First-principles data

compound & symmetry & case & method & computed VBM–CBM gap [eV] \\
\hline
SrPbO$_2$ & P4/mmm, No. 123 & - & LDA & 0.26 \\
PdCu$_3$ & - & (100) slab, about 7 Å thick & r2SCAN & 0.00 \\